DFT results

At the r2SCAN level, N at the bcc W Σ5 (310)[001] symmetric tilt GB (most favorable segregation site, 1 solute per 0.79 nm²) shows a nearest W neighbour distance from the N solute of 1.98 angstrom, a Bader partial charge of the N impurity atom of -1.54 e and a V$_{Voronoi}$ of the N solute of 10.8 Å3.